Simulation summary

[HSE06 hybrid DFT] diamond cubic Si (Fd-3m), Zn on Si's site next to interstitial H, charge 0, spin 1/2, about C1 symmetry, nucleus: Si with 3 Si at 2.32 to 2.35 Å and 1 Zn at 2.39 Å, with the most spin (remark: probably depends on the cell's size; the isotropic part lacks core polarization): eigenvalue of A(²⁹Si) closest to zero = -24.0 MHz, ²⁹Si principal hyperfine coupling constant (intermediate in magnitude) = -24.9 MHz, silicon-29 hyperfine interaction along the principal axis of strongest coupling = -101 MHz